Simulation summary

Calculations on an O atom (bonded to 2 In and 1 Ga; 3.75 Å from the defect) at an O vacancy with one H 4.3 Å away (charge -1; as H on metal; the missing O was bonded to 2 In and 2 Zn; the metals nearest to the vacant site are In at 1.7 Å, Zn at 1.9 Å, Zn at 2.0 Å, Zn at 2.6 Å and Zn at 3.3 Å) in amorphous phase of In-Ga-Zn-O with 1:1:2 cation stoichiometry with DFT-r2SCAN (remark: such values missed their lab check; a learned potential made the glass; it may ionize in a larger cell; metals trap two of the electrons, and in HSE06 such forms are almost never as stable as charge +1; includes a lasting rearrangement of the glass) yield a ¹⁷O C_Q of 3.60 MHz and an EFG asymmetry parameter η of 0.56.